First-principles data

| Crystal | System | Method | Remark | Deformation energy of the surface [eV] | Deformation energy of the adsorbate [eV] | Interaction energy of the deformed adsorbate and surface [eV] | Nonlocal dispersion term of the adsorption energy [eV] | Zero-point energy change on adsorption [eV] | Highest harmonic wavenumber of the adsorbate [cm-1] |
|---|---|---|---|---|---|---|---|---|---|
| H₂O on an aminated monoclinic HfO₂(001) slab with 3.8 bridging NH₂ and 3.8 bridging OH per nm² | molecular adsorption, coverage 0.95 nm⁻² | r²SCAN+rVV10 | the surface is metastable, as it has a lower form; at best metastable, as a reacted form is lower in r2SCAN+rVV10 | 0.25 | 0.03 | -1.17 | -0.16 | 0.11 | 3830 |